{"compound": "gaseous Si(CH2tBu)(OMe)3", "system": "name: trimethoxy(neopentyl)silane", "method": "r2SCAN-D4//ωB97X-D3(BJ)", "remark": "not checked against measurements", "first vertical ionization energy [eV]": 8.95, "AIE [eV]": 8.46}
{"compound": "gaseous AlBrI", "system": "name: bromoiodoaluminium", "method": "ωB97M-V//ωB97X-D3(BJ)", "remark": "not checked against measurements", "first vertical ionization energy [eV]": 8.15, "electron affinity (vertical) [eV]": 2.03, "adiabatic electron affinity [eV]": 2.68, "negative-ion vertical detachment energy [eV]": 3.09}
{"compound": "gaseous PMe2(iPr)", "system": "name: isopropyldimethylphosphine", "method": "PBE0-D3(BJ)//ωB97X-D3(BJ)", "first vertical ionization energy [eV]": 8.17}
{"compound": "gaseous BCl2I", "system": "name: dichloroiodoborane", "method": "ωB97M-V//ωB97X-D3(BJ)", "first vertical ionization energy [eV]": 9.93, "AIE [eV]": 9.70}
{"compound": "gaseous Si(SiMe3)F3", "system": "name: trifluoro(trimethylsilyl)silane", "method": "r2SCAN-D4//ωB97X-D3(BJ)", "remark": "this method's mean absolute error is over its lab check's limit", "first vertical ionization energy [eV]": 10.06}
{"compound": "gaseous CI", "system": "name: iodomethylidyne radical", "method": "B2GP-PLYP-D3(BJ)//ωB97X-D3(BJ)", "remark": "not checked against measurements", "first vertical ionization energy [eV]": 8.56, "electron affinity (vertical) [eV]": 1.44, "adiabatic electron affinity [eV]": 1.72, "negative-ion vertical detachment energy [eV]": 1.96}
{"compound": "gaseous P(NMe2)2", "system": "name: bis(dimethylamido)phosphorus", "method": "B2GP-PLYP-D3(BJ)//ωB97X-D3(BJ)", "remark": "not checked against measurements", "first vertical ionization energy [eV]": 5.99, "AIE [eV]": 5.40, "adiabatic electron affinity [eV]": 0.52, "negative-ion vertical detachment energy [eV]": 0.95}
{"compound": "gaseous BEtCl2", "system": "name: dichloro(ethyl)borane", "method": "ωB97M-V//ωB97X-D3(BJ)", "first vertical ionization energy [eV]": 11.22, "AIE [eV]": 10.32}
{"compound": "gaseous SnEt3", "system": "name: triethyltin", "method": "ωB97M-V//ωB97X-D3(BJ)", "remark": "not checked against measurements", "first vertical ionization energy [eV]": 6.97, "AIE [eV]": 6.11, "electron affinity (vertical) [eV]": 0.99, "adiabatic electron affinity [eV]": 1.61, "negative-ion vertical detachment energy [eV]": 1.98}
{"compound": "gaseous Mg(vinyl)2", "system": "name: divinylmagnesium", "method": "ωB97M-V//ωB97X-D3(BJ)", "remark": "not checked against measurements", "first vertical ionization energy [eV]": 8.95, "AIE [eV]": 8.44, "adiabatic electron affinity [eV]": 0.16, "negative-ion vertical detachment energy [eV]": 0.70}
{"compound": "gaseous AsOI", "system": "name: iodooxoarsenic", "method": "B2GP-PLYP-D3(BJ)//ωB97X-D3(BJ)", "remark": "not checked against measurements", "first vertical ionization energy [eV]": 10.17, "AIE [eV]": 9.44, "adiabatic electron affinity [eV]": 1.92}
{"compound": "gaseous Ti(NEt2)", "system": "name: (diethylamido)titanium", "method": "B2GP-PLYP-D3(BJ)//ωB97X-D3(BJ)", "remark": "not checked against measurements; a ground state's spin is unsure; an electronic state is unsure; not a one-electron transition, so may not be a spectrum's first strong band", "first vertical ionization energy [eV]": 5.67}
{"compound": "gaseous BHI", "system": "name: hydridoiodoboron", "method": "PBE0-D3(BJ)//ωB97X-D3(BJ)", "remark": "not checked against measurements", "first vertical ionization energy [eV]": 8.36, "electron affinity (vertical) [eV]": 0.57, "adiabatic electron affinity [eV]": 0.99, "negative-ion vertical detachment energy [eV]": 1.70}
{"compound": "gaseous CoS", "system": "name: cobalt monosulfide", "method": "ωB97M-V//ωB97X-D3(BJ)", "remark": "not checked against measurements", "first vertical ionization energy [eV]": 8.38, "AIE [eV]": 8.35, "electron affinity (vertical) [eV]": 1.58}
{"compound": "gaseous SiBr4", "system": "name: silicon tetrabromide", "method": "ωB97M-V//ωB97X-D3(BJ)", "first vertical ionization energy [eV]": 10.78, "AIE [eV]": 10.31}
{"compound": "gaseous ScH2(OH)", "system": "name: dihydrido(hydroxo)scandium", "method": "ωB97M-V//ωB97X-D3(BJ)", "remark": "not checked against measurements", "first vertical ionization energy [eV]": 9.69, "AIE (cation rearranges) [eV]": 7.16, "electron affinity (vertical) [eV]": 0.29, "adiabatic electron affinity [eV]": 0.52, "negative-ion vertical detachment energy [eV]": 0.78}
{"compound": "gaseous InCl(OEt)", "system": "name: chloro(ethoxo)indium", "method": "CCSD(T)//ωB97X-D3(BJ)", "remark": "not checked against measurements", "first vertical ionization energy [eV]": 8.45, "electron affinity (vertical) [eV]": 2.39, "adiabatic electron affinity [eV]": 3.05, "negative-ion vertical detachment energy [eV]": 3.49}
{"compound": "gaseous Pd(O2CH)2", "system": "name: bis(formato)palladium", "method": "B2GP-PLYP-D3(BJ)//ωB97X-D3(BJ)", "remark": "not checked against measurements", "first vertical ionization energy [eV]": 10.10, "AIE [eV]": 10.03, "electron affinity (vertical) [eV]": 1.42, "adiabatic electron affinity [eV]": 2.57, "negative-ion vertical detachment energy [eV]": 3.95}
{"compound": "gaseous Mo(iPr)F5", "system": "name: pentafluoro(isopropyl)molybdenum", "method": "B2GP-PLYP-D3(BJ)//ωB97X-D3(BJ)", "remark": "not checked against measurements", "first vertical ionization energy [eV]": 10.57, "electron affinity (vertical) [eV]": 2.74, "adiabatic electron affinity [eV]": 3.33, "negative-ion vertical detachment energy [eV]": 3.82}
{"compound": "gaseous Zn(OAc)", "system": "name: (acetato)zinc", "method": "B2GP-PLYP-D3(BJ)//ωB97X-D3(BJ)", "remark": "not checked against measurements", "first vertical ionization energy [eV]": 8.19, "AIE [eV]": 7.97, "electron affinity (vertical) [eV]": 1.30, "EA_ad (rearranged anion structure) [eV]": 1.79, "vertical detachment energy of the rearranged anion [eV]": 2.51}
{"compound": "gaseous SiF3(OMe)", "system": "name: trifluoro(methoxy)silane", "method": "CCSD(T)//ωB97X-D3(BJ)", "remark": "not checked against measurements", "first vertical ionization energy [eV]": 12.32, "AIE [eV]": 11.36}
{"compound": "gaseous MoO(NMe2)", "system": "name: (dimethylamido)oxomolybdenum", "method": "ωB97M-V//ωB97X-D3(BJ)", "remark": "not checked against measurements", "first vertical ionization energy [eV]": 7.22, "AIE [eV]": 7.11, "electron affinity (vertical) [eV]": 0.76, "adiabatic electron affinity [eV]": 0.85, "negative-ion vertical detachment energy [eV]": 0.87}
{"compound": "gaseous NEt2", "system": "name: diethylaminyl radical", "method": "PBE0-D3(BJ)//ωB97X-D3(BJ)", "remark": "not checked against measurements", "first vertical ionization energy [eV]": 9.09, "AIE (cation rearranges) [eV]": 5.17, "electron affinity (vertical) [eV]": 0.37, "negative-ion vertical detachment energy [eV]": 0.66}
{"compound": "gaseous nPrOH", "system": "name: 1-propanol", "method": "ωB97M-V//ωB97X-D3(BJ)", "first vertical ionization energy [eV]": 10.50, "AIE [eV]": 9.74}